Computed values

HfW15C16 (Fmm2) by r2SCAN → D_calc 15.39 g/cm^3, ΔE vs. competing phases 80 meV/atom, cohesive energy per atom 7.89 eV per atom, DOS at EF 0.25 per eV per atom
GeO (P212121) by r2SCAN → D_calc 4.77 g/cm^3, ΔE vs. competing phases 190 meV/atom, cohesive energy per atom 4.53 eV per atom